Calculated properties

Crystal; System; Theory; Remark; Grafting density σ with minimum energy per molecule (σ = 3.04, 3.64 or 4.55) [molecules/nm²]
clean Cu(111) single-crystal surface; ordered monolayer of the phosphonic acid C12H24F3O3P (R-PO(OH)2 → RPO3H* + ½ H2, R = 12,12,12-trifluorododecyl); rev-vdW-DF2; this kind of calculation missed its lab check; 4.55